DFT results

We ran DFT (PBEsol) on Al5Co [P-3m1] (with the lattice vectors of PtAl5) and found that its density of states within about 0.2 eV of the Fermi energy is 0.482 states/eV per atom, its near-E_F spin polarization is -20.04 % and its maximum local spin moment is 0.637 μB.